DFT results

ScHf2CN2 (space group Pmma) by DFT-r2SCAN => mass density 10.35 g/cm3, formation energy with respect to competing phases 15 meV atom⁻¹, cohesive energy Ec 7.47 eV/atom, Fermi-level density of states 0.16 per eV per atom